Simulation summary

Within optB88-vdW, ZrSbSe in Immm is found to have a volume of 23.8 Å³ per atom.

CaZnSi2N4 in I-4 was studied in DFT (r2SCAN), where its lowest optical phonon at the zone centre (negative if imaginary) equals 172.9 cm⁻¹, its mean electronic relative permittivity equals 4.949, its long-wavelength refractive index (mean over directions) equals 2.225 and its birefringence (extraordinary less ordinary index) equals -0.051.

Within DFT (PBEsol), MgHg2Zn3S6 in Cm (remark: doubtful) is found to have a mean electronic relative permittivity of 6.699 and a long-wavelength refractive index (mean over directions) of 2.588.

Ba4NaCuO6 in C2/m was studied in rev-vdW-DF2 (remark: doubtful), where its hole mass (harmonic mean over directions) equals 1.224 m_e.

CoBiTe in Pmn21 was studied in PET-OMat-S (machine-learned potential) (remark: without LO-TO splitting), where its highest zone-center phonon frequency equals 223 cm⁻¹.

Within SCAN, TlCdFCl2 in P21/m (remark: doubtful: it includes the strain energy of another functional's geometry) is found to have a formation energy of -1.58 eV per atom.

Ca2Pd3Si in R-3m was studied in SCAN+rVV10, where its volume equals 17.8 Å³ per atom.

Within vdW-DF3-opt1, LaBr2 in R3m (-1.2% biaxial strain in the (0001) plane) (remark: doubtful: the average over energy may be far from the value at the Fermi level itself, and can even change the other way) is found to have a density of states within about 0.2 eV of the Fermi level of 1.442 states/eV per atom.